Simulation summary

Formula, Space group, System, Theory, Remark, Result, measured
GeScSbSe₂Te₂, "I4̄m2, No. 119", uniaxially strained by -2.4% along [001], r2SCAN meta-GGA, doubtful, DOS within ~0.2 eV of E_F 0.101 states/eV per atom, -
TaNbAsP, Imm2, -, r2SCAN+rVV10, -, DOS within ~0.2 eV of E_F 0.131 states/eV per atom, -
TaGeSi, P4/mmm, -, DFT (PBEsol), -, DOS within ~0.2 eV of E_F 0.268 states/eV per atom, -
Ni3Ag3Sn2, Amm2, "-3% biaxial strain in the (001) plane, other dimensions held", DFT (PBEsol), -, DOS within ~0.2 eV of E_F 0.534 states/eV per atom; strain energy E_s 28.84 meV per atom; average in-plane stress (tensile positive) -10.88 GPa, -
PtNiAl₂, "Pmn2₁, No. 31", -, rSCAN, -, DOS within ~0.2 eV of E_F 0.328 states/eV per atom, -
NiAl, R-3m, -, DFT (PBE), -, DOS within ~0.2 eV of E_F 0.392 states/eV per atom; mean carrier speed at the Fermi energy 6.403 10⁵ m/s, -
VMoC, "I4̄m2, No. 119", -, DFT (PBEsol), -, DOS within ~0.2 eV of E_F 0.704 states/eV per atom, -
MoPBr, P-6m2, -, WC, -, DOS within ~0.2 eV of E_F 1.067 states/eV per atom, -
CoNiCuAl, "P4mm, No. 99", -, DFT (PBE), -, DOS within ~0.2 eV of E_F 0.841 states/eV per atom; spin polarization P close to the Fermi level -51.61 %; largest atomic spin magnetic moment 1.504 μB, -
tungsten digermanide, "I4/mmm, No. 139", uniaxially strained by -0.75% along [001], PBE+SOC, -, DOS within ~0.2 eV of E_F 0.259 states/eV per atom; mean carrier speed at the Fermi energy 4.410 10⁵ m/s, -
Mg₂AgGe, "F4̄3m, No. 216", -, AM05, -, DOS within ~0.2 eV of E_F 0.478 states/eV per atom; mean carrier speed at the Fermi energy 8.384 10⁵ m/s, -
Sc₃CdC, "Pm3̄m, No. 221", -, DFT (PBE), -, DOS within ~0.2 eV of E_F 1.296 states/eV per atom; arithmetic mean of the Voigt and Reuss shear moduli 47.85 GPa; VRH-averaged elastic modulus E 122.4 GPa; C11 133.2 GPa; C12 72.03 GPa; C44 64.58 GPa, -
Ti₂CdSi, "Pmmm, No. 47", [010]–[100] shear strain: +1.8%, r2SCAN meta-GGA, -, DOS within ~0.2 eV of E_F 0.793 states/eV per atom; mean carrier speed at the Fermi energy 2.579 10⁵ m/s; strain energy E_s 1.405 meV per atom; shear stress 1.546 GPa, -
iron, "Fm3̄m, No. 225", -, r2SCAN+rVV10, doubtful, DOS within ~0.2 eV of E_F 1.576 states/eV per atom; mean carrier speed at the Fermi energy 3.819 10⁵ m/s; arithmetic mean of the Voigt and Reuss shear moduli 188.3 GPa; VRH-averaged elastic modulus E 473.1 GPa; C11 466.5 GPa; C12 251.2 GPa, "Fe (bcc, Im-3m): Young's modulus 211 GPa; Fe (α, Im-3m): shear modulus 82 GPa (293 K)"
TiWAl6, C2/m, "+3% uniaxial strain along [010], other dimensions held", r2SCAN meta-GGA, -, "DOS within ~0.2 eV of E_F 0.232 states/eV per atom; strain energy E_s 9.985 meV per atom; uniaxial stress (+ tensile, − compressive) 6.957 GPa", -
RuIr, "Cmmm, No. 65", -, DFT (PBEsol), -, DOS within ~0.2 eV of E_F 1.575 states/eV per atom; mean carrier speed at the Fermi energy 4.587 10⁵ m/s; spin polarization P close to the Fermi level -21.86 %; largest atomic spin magnetic moment 0.572 μB, -
Nb2Se3Te, P3m1, -, DFT-LDA, -, DOS within ~0.2 eV of E_F 0.893 states/eV per atom, -
ZnSnSe2, Imma, -, r2SCAN+rVV10, -, DOS within ~0.2 eV of E_F 0.192 states/eV per atom, -
MgVHg6, P-6m2, -, DFT (PBEsol), -, DOS within ~0.2 eV of E_F 0.653 states/eV per atom; spin polarization P close to the Fermi level 39.51 %; largest atomic spin magnetic moment 2.783 μB, -
Sr2CrReO6, Fm-3m, -, LDA (VWN), doubtful, DOS within ~0.2 eV of E_F 0.518 states/eV per atom, -
Zr₂N, "P4₂/mnm, No. 136", -, DFT (PBEsol), -, DOS within ~0.2 eV of E_F 0.501 states/eV per atom, -
Ru₂Rh, "Cmcm, No. 63", "under uniaxial strain of -2.4% in the [100] direction, other dimensions fixed", DFT (PBEsol), -, "DOS within ~0.2 eV of E_F 0.829 states/eV per atom; strain energy E_s 15.68 meV per atom; uniaxial stress (+ tensile, − compressive) -15.90 GPa", -
SnSi₂, "Imma, No. 74", [100]–[001] shear strain: +4.5%, r2SCAN meta-GGA, -, DOS within ~0.2 eV of E_F 0.109 states/eV per atom, -
AgCu₂Ge, "Pm, No. 6", -, DFT (PBE), -, DOS within ~0.2 eV of E_F 0.280 states/eV per atom, -